1. Ga3Au4 [#139]: PET-OMat-S (machine-learned potential) (remark: without LO-TO splitting) ω_max(Γ) 212 cm⁻¹
2. Ga2In2P3Sb [#38]: r2SCAN cell volume per atom 25.0 A^3/atom
3. CaSiTeO6 [P-6c2]: HSE06 calculated bandgap energy 5.36 eV
4. lead titanate [#11]: PBEsol (remark: doubtful) average lattice thermal conductivity at 300 K 2.627 W/(m·K), directionally averaged lattice thermal conductivity at 300 K without isotope scattering 2.631 W/(m·K) [measured: PbTiO3 (P4mm): thermal conductivity 2 W/(m K) (single crystal)]